DFT results

Task: estimate the MACE-MPA-0 (machine-learned potential) result for BaCu2O3 in Cmmm.
Answer: softest optical mode frequency at q = 0 (negative if unstable) 97.75 cm^-1

Task: estimate the r2SCAN result for NbAs in I41md (under biaxial strain of +2.4% in the (100) plane, other dimensions fixed).
Answer: softest optical mode frequency at q = 0 (negative if unstable) 138.6 cm^-1

Task: estimate the LDA result for YZn2Ge in P4/mmm ((001) biaxial strain, ε = +1.6%).
Answer: softest optical mode frequency at q = 0 (negative if unstable) 79.20 cm^-1

Task: estimate the HSE06 result for CuGaSi2O6 in R32.
Answer: softest optical mode frequency at q = 0 (negative if unstable) -179.7 cm^-1

Q: What does PBEsol give for Ti4Si3Pd in P4/mmm?
A: The softest optical mode frequency at q = 0 (negative if unstable) is 78.57 cm^-1.

Task: estimate the SevenNet-0 (machine-learned potential) result for WCo2 in Fd-3m.
Answer: softest optical mode frequency at q = 0 (negative if unstable) -96.44 cm^-1

Task: estimate the HSE06 result for ZnHfSb in P4/nmm.
Answer: softest optical mode frequency at q = 0 (negative if unstable) 82.97 cm^-1

Task: estimate the rVV10 result for Zr4S3SeTe4 in P3m1 (on the lattice of Sn4S3SeTe4).
Answer: softest optical mode frequency at q = 0 (negative if unstable) 16.16 cm^-1

Q: What does r2SCAN give for La4AlGa3 in Cm (+1% biaxial strain in the (001) plane)?
A: The softest optical mode frequency at q = 0 (negative if unstable) is 66.84 cm^-1.

Task: estimate the r2SCAN result for TlGeP in P3m1.
Answer: softest optical mode frequency at q = 0 (negative if unstable) 32.11 cm^-1

Q: What does PBEsol give for LaIrH6 in R-3m?
A: The softest optical mode frequency at q = 0 (negative if unstable) is 72.43 cm^-1, the one-third of the trace of the high-frequency dielectric tensor is 7.382, the n_∞ (orientational average) is 2.717 and the optical anisotropy Δn (n_e − n_o) is 0.002.

Q: What does PBEsol give for YTiZr in P3m1?
A: The softest optical mode frequency at q = 0 (negative if unstable) is 55.18 cm^-1.

Q: What does r²SCAN+D3(BJ) give for MgMoN2 in P63/mmc?
A: The softest optical mode frequency at q = 0 (negative if unstable) is 126.6 cm^-1, the one-third of the trace of the high-frequency dielectric tensor is 11.09 and the n_∞ (orientational average) is 3.330.

Task: estimate the PBEsol result for Cd2Zn2SeTe3 in R3m.
Answer: softest optical mode frequency at q = 0 (negative if unstable) 27.68 cm^-1, direction-averaged lattice contribution to the thermal conductivity at 300 K 5.092 W m-1 K-1, κ_L (⊥ c, 300 K) 5.460 W m-1 K-1 and average lattice thermal conductivity of the isotopically pure crystal at 300 K 5.204 W m-1 K-1

Q: What does r2SCAN give for GaAl2BN4 in I-42m?
A: The softest optical mode frequency at q = 0 (negative if unstable) is 272.4 cm^-1, the direction-averaged lattice contribution to the thermal conductivity at 300 K is 78.46 W m-1 K-1, the κ_L (⊥ c, 300 K) is 83.56 W m-1 K-1 and the average lattice thermal conductivity of the isotopically pure crystal at 300 K is 82.10 W m-1 K-1.

Q: What does HSE06 give for K2AgIrCl6 in P-3m1?
A: The softest optical mode frequency at q = 0 (negative if unstable) is -37.86 cm^-1.